Compound & Space group & Case & Theory & Remark & Result \\
\hline
manganese ruthenium nitride (Mn15RuN16) & Im-3m & - & DFT-r2SCAN & - & bulk modulus K 215 GPa \\
cesium iridium antimonide (Cs2Ir3Sb3) & P6_3/mcm & - & r²SCAN+rVV10 & - & theoretical density 7.31 g/cm³; E_hull (compound itself excluded from the hull) 289 meV/atom; cohesive energy 4.20 eV atom⁻¹ \\
rubidium calcium zirconium oxide (Rb2CaZrO4) & Pbcm & - & r²SCAN+rVV10 & - & theoretical density 4.78 g/cm³; E_hull (compound itself excluded from the hull) -3 meV/atom; cohesive energy 5.50 eV atom⁻¹ \\
ilmenite-type zinc metasilicate(0001) surface & R-3 & - & RPBE & - & DFT-RPBE adsorption energy E_ads of H 1.22 eV \\
CuSeO4 & P-1 & - & r²SCAN+U+rVV10 & without LO-TO splitting & maximum zone-center phonon frequency (no LO-TO splitting) 925 cm⁻¹ \\
2H-WS2 & P63/mmc & neutral W vacancy & r²SCAN+rVV10 & - & ΔM_tot per vacancy 0.00 Bohr magnetons \\
Lu-Ru-Al compound Lu2RuAl & P4/mmm & (211) face & DFT-r2SCAN & - & E_vac − EF 3.30 eV \\
Cs2TeO4 & Pnma & neutral O vacancy & r²SCAN+rVV10 & - & ΔM_tot per vacancy 0.00 Bohr magnetons \\
Mo2SiSe4S2 & Pc & - & DFT-r2SCAN & - & heat of formation -0.73 eV atom⁻¹ \\
Zr-Sn compound Zr3Sn & Cmcm & (010) face & DFT-r2SCAN & - & E_vac − EF 3.71 eV \\
SrCa2(OH)F5 & P3m1 & - & DFT-HSE06 & - & calculated direct band gap 7.75 eV \\
lanthanum silver tantalum oxide (LaAgTa2O7) & P4_122 & - & DFT-r2SCAN & - & theoretical density 8.11 g/cm³; E_hull (compound itself excluded from the hull) -1 meV/atom; cohesive energy 6.81 eV atom⁻¹ \\